DFT results

## Zr₂Si(1 1 2) slab (space group I4/mcm)
r²SCAN results
vacuum work function: 3.29 eV

## Zr2Mo2C3 (space group C2/m), (31-1) surface
r²SCAN results
vacuum work function: 3.74 eV

## ScAsTe(0 0 1) slab (space group P4/nmm)
r²SCAN results
vacuum work function: 5.85 eV

## Re₂Ta₃C(1 0 0) slab (space group P4₁32)
r²SCAN results
vacuum work function: 4.10 eV